Computed values

gas-phase dissociation WO2Et2⁻ → W(O)Et2⁻ (rearranged) + O by ωB97M-V//ωB97X-D3(BJ) (remark: not checked against measurements) → fragmentation energy at 0 K 6.55 eV
gas-phase reaction SiCl<sub>2</sub>Br<sub>2</sub>⁻ → SiCl<sub>2</sub>Br⁻ + Br by ωB97M-V//ωB97X-D3(BJ) (remark: not checked against measurements) → fragmentation energy at 0 K 1.83 eV
gas-phase dissociation CH2NHMe⁻ → MeN=CH2 + H⁻, parent molecule: methylaminomethyl radical by ωB97M-V//ωB97X-D3(BJ) (remark: not checked against measurements; more diffuse functions might bind the anion more; the ion is at best metastable) → fragmentation energy at 0 K 0.23 eV
bond cleavage in isolated CF<sub>3</sub>CHO⁻ giving CF<sub>3</sub> + HCO⁻, parent molecule: trifluoroacetaldehyde by ωB97M-V//ωB97X-D3(BJ) (remark: not checked against measurements) → fragmentation energy at 0 K 3.69 eV
gas-phase dissociation WOCl4(PMe3)⁻ → WOCl4⁻ + PMe3 by ωB97M-V//ωB97X-D3(BJ) (remark: not checked against measurements; far from the other functionals) → fragmentation energy at 0 K 0.68 eV
loss of Cl⁻ from gaseous InCl(OH)⁻ to give In(OH) by ωB97M-V//ωB97X-D3(BJ) (remark: not checked against measurements) → fragmentation energy at 0 K 1.36 eV
Cl loss from TiCl(NH<sub>2</sub>)<sub>3</sub>⁺ to give Ti(NH<sub>2</sub>)<sub>3</sub>⁺ in the gas phase by ωB97M-V//ωB97X-D3(BJ) (remark: not checked against measurements) → fragmentation energy at 0 K 2.18 eV
the gas-phase dissociation HfCl3(NEt2)⁺ → HfCl2(NEt2) + Cl⁺ by ωB97M-V//ωB97X-D3(BJ) (remark: not checked against measurements) → fragmentation energy at 0 K 10.01 eV